Computed values

Task: estimate the RPBE result for a threefold-coordinated Ge with two Si and one Ge neighbours and an unpaired dangling bond, near SiO$_{2}$ on relaxed Si$_{0.5}$Ge$_{0.5}$(001) (0.5 Å into the Si0.5Ge0.5 from interface 2, total charge 0, reaction: Ge-H + HCl → Ge-Cl + H2) (remark: one path at one site in one model; not checked against measurements).
Answer: energy of the transition state relative to the neutral passivated site alone and HCl in the gas 2.34 eV, energy of the final state relative to the neutral passivated site alone and HCl in the gas 1.27 eV and reaction energy from separated reactants to separated products 0.28 eV